DFT results

When RbLiU2Se5 in I4/mcm is calculated with r²SCAN+rVV10, the Li quadrupolar coupling magnitude is 0.054 MHz and the highest Li NQR frequency is 0.027 MHz.

We ran DFT-r2SCAN on NaInGe2O6 in C2/c and found that its In quadrupolar coupling magnitude is 53.8 MHz, its highest In NQR frequency is 8.87 MHz, its EFG Vzz (Ge) is -7.59 ×10²¹ V/m², its EFG asymmetry parameter η at the Ge site is 0.19, its Ge quadrupolar coupling magnitude is 36.0 MHz and its highest Ge NQR frequency is 5.98 MHz.

We ran DFT-r2SCAN on BaSr2Ge4 in Immm and found that its Sr quadrupolar coupling magnitude is 11.8 MHz and its highest Sr NQR frequency is 1.97 MHz.

We ran DFT-r2SCAN on LaCoIn5 in P4/mmm and found that its Co quadrupolar coupling magnitude is 5.18 MHz and its highest Co NQR frequency is 1.11 MHz.

When NiPd14Ga in Amm2 is calculated with DFT-r2SCAN, the Ga quadrupolar coupling magnitude is 12.1 MHz and the highest Ga NQR frequency is 6.06 MHz.

When Mg2SbSe in R-3m is calculated with DFT-r2SCAN, the Sb quadrupolar coupling magnitude is 338 MHz, the highest Sb NQR frequency is 101 MHz, the EFG Vzz (Se) is 1.41 ×10²¹ V/m² and the EFG asymmetry parameter η at the Se site is 0.00.

We ran r²SCAN+rVV10 on C14H14N8NiO2 in P21/c and found that its O quadrupolar coupling magnitude is 11.4 MHz and its highest O NQR frequency is 3.35 MHz.

When Hf2Ru3Ga in P4/mmm is calculated with DFT-r2SCAN, the Ga quadrupolar coupling magnitude is 14.3 MHz and the highest Ga NQR frequency is 7.17 MHz.

When CaO2 in C2/c is calculated with DFT-r2SCAN, the O quadrupolar coupling magnitude is 18.5 MHz and the highest O NQR frequency is 5.53 MHz.

We ran r²SCAN+rVV10 on BiCdInCl6 in P-31c and found that its Cl quadrupolar coupling magnitude is 17.4 MHz and its highest Cl NQR frequency is 9.03 MHz.

When La2Pd2Al3 in C2/m is calculated with DFT-r2SCAN, the Pd quadrupolar coupling magnitude is 93.7 MHz and the highest Pd NQR frequency is 26.5 MHz.

When NaNbSeS in P6_3mc is calculated with DFT-r2SCAN, the Nb quadrupolar coupling magnitude is 28.7 MHz, the highest Nb NQR frequency is 4.78 MHz, the EFG Vzz (Se) is -2.47 ×10²¹ V/m², the EFG asymmetry parameter η at the Se site is 0.00, the EFG Vzz (S) is -1.81 ×10²¹ V/m² and the EFG asymmetry parameter η at the S site is 0.00.

When Pt7AuBi2Sb2 in I4/mmm is calculated with DFT-r2SCAN, the Sb quadrupolar coupling magnitude is 278 MHz and the highest Sb NQR frequency is 83.5 MHz.

When Sc10Ge3Bi3 in P-62m is calculated with DFT-r2SCAN, the Bi quadrupolar coupling magnitude is 263 MHz and the highest Bi NQR frequency is 43.8 MHz.

When PdAu2In2 in R-3m is calculated with DFT-r2SCAN, the In quadrupolar coupling magnitude is 136 MHz and the highest In NQR frequency is 22.7 MHz.

When Ag2CdGaF8 in P2/m is calculated with DFT-r2SCAN, the Ga quadrupolar coupling magnitude is 9.49 MHz and the highest Ga NQR frequency is 4.85 MHz.